DFT results

Crystal, Symmetry, Theory, Result
As2BeCs4, R-3m, DFT (r2SCAN), elastic tensor component C33 32.09 GPa; elastic tensor component C44 4.39 GPa; Poisson's ratio (Voigt–Reuss–Hill average) 0.308; longitudinal wave velocity of the polycrystalline aggregate 2.417 km s⁻¹; polycrystalline transverse sound velocity 1.272 km s⁻¹; Θ_D (elastic) 120.5 K
CN6Nb6W, P3m1, DFT-PBEsol, elastic tensor component C33 822.2 GPa; elastic tensor component C44 238.3 GPa; Poisson's ratio (Voigt–Reuss–Hill average) 0.224
CuTa5W4, P4/mmm, DFT-PBEsol, elastic tensor component C33 344.3 GPa; elastic tensor component C44 69.27 GPa; Poisson's ratio (Voigt–Reuss–Hill average) 0.364; longitudinal wave velocity of the polycrystalline aggregate 4.415 km s⁻¹; polycrystalline transverse sound velocity 2.038 km s⁻¹; Θ_D (elastic) 270.3 K
CaInNY2, P4/mmm, DFT-PBEsol, elastic tensor component C33 145.3 GPa; elastic tensor component C44 63.60 GPa; Poisson's ratio (Voigt–Reuss–Hill average) 0.188
Cr3Mo5N8, P3m1, DFT-PBEsol, elastic tensor component C33 828.7 GPa; elastic tensor component C44 231.2 GPa; Poisson's ratio (Voigt–Reuss–Hill average) 0.243
ordered Mg0.5Zn0.5Pd, P4/mmm, hybrid DFT (HSE06), elastic tensor component C33 159.5 GPa; elastic tensor component C44 80.91 GPa; Poisson's ratio (Voigt–Reuss–Hill average) 0.285; longitudinal wave velocity of the polycrystalline aggregate 4.879 km s⁻¹; polycrystalline transverse sound velocity 2.674 km s⁻¹; Θ_D (elastic) 361.1 K
LiAgMoO4, I-4, DFT-PBEsol, elastic tensor component C33 60.71 GPa; elastic tensor component C44 13.54 GPa; Poisson's ratio (Voigt–Reuss–Hill average) 0.380; longitudinal wave velocity of the polycrystalline aggregate 3.512 km s⁻¹; polycrystalline transverse sound velocity 1.544 km s⁻¹; Θ_D (elastic) 208.5 K
Ni2PSiY, I4mm, vdW-DF-cx, elastic tensor component C33 262.2 GPa; elastic tensor component C44 107.0 GPa; Poisson's ratio (Voigt–Reuss–Hill average) 0.264; longitudinal wave velocity of the polycrystalline aggregate 6.643 km s⁻¹; polycrystalline transverse sound velocity 3.760 km s⁻¹; Θ_D (elastic) 512.9 K
Ag3Cl4Li, I-42m, GFN1-xTB (tight binding), elastic tensor component C33 42.43 GPa; elastic tensor component C44 7.28 GPa; Poisson's ratio (Voigt–Reuss–Hill average) 0.433; longitudinal wave velocity of the polycrystalline aggregate 3.366 km s⁻¹; polycrystalline transverse sound velocity 1.159 km s⁻¹; Θ_D (elastic) 135.0 K
SrAuZn2Sn, I4mm, hybrid DFT (HSE06), elastic tensor component C33 91.42 GPa; elastic tensor component C44 20.00 GPa; Poisson's ratio (Voigt–Reuss–Hill average) 0.330
Hf3NbN4, R-3m, DFT-PBEsol, elastic tensor component C33 449.3 GPa; elastic tensor component C44 222.2 GPa; Poisson's ratio (Voigt–Reuss–Hill average) 0.260; longitudinal wave velocity of the polycrystalline aggregate 6.381 km s⁻¹; polycrystalline transverse sound velocity 3.635 km s⁻¹; Θ_D (elastic) 537.9 K
BaPt4Si4, I4/m, DFT-PBEsol, elastic tensor component C33 304.8 GPa; elastic tensor component C44 38.45 GPa; Poisson's ratio (Voigt–Reuss–Hill average) 0.336; longitudinal wave velocity of the polycrystalline aggregate 4.430 km s⁻¹; polycrystalline transverse sound velocity 2.204 km s⁻¹; Θ_D (elastic) 279.9 K
Ga3Hf2W, R-3m, DFT (r2SCAN), elastic tensor component C33 292.8 GPa; elastic tensor component C44 113.3 GPa; Poisson's ratio (Voigt–Reuss–Hill average) 0.252; longitudinal wave velocity of the polycrystalline aggregate 4.835 km s⁻¹; polycrystalline transverse sound velocity 2.783 km s⁻¹; Θ_D (elastic) 357.6 K
Ca3Mg4, P6_3/m, DFT-PBEsol, elastic tensor component C33 48.69 GPa; elastic tensor component C44 12.05 GPa; Poisson's ratio (Voigt–Reuss–Hill average) 0.407
BaCaGe2Zn2, P-3m1, DFT-PBEsol, elastic tensor component C33 33.56 GPa; elastic tensor component C44 42.32 GPa; Poisson's ratio (Voigt–Reuss–Hill average) 0.200; longitudinal wave velocity of the polycrystalline aggregate 3.982 km s⁻¹; polycrystalline transverse sound velocity 2.438 km s⁻¹; Θ_D (elastic) 279.4 K
C2GaGeSc4, P-6m2, DFT-PBEsol, elastic tensor component C33 207.1 GPa; elastic tensor component C44 56.64 GPa; Poisson's ratio (Voigt–Reuss–Hill average) 0.233; longitudinal wave velocity of the polycrystalline aggregate 6.551 km s⁻¹; polycrystalline transverse sound velocity 3.868 km s⁻¹; Θ_D (elastic) 500.9 K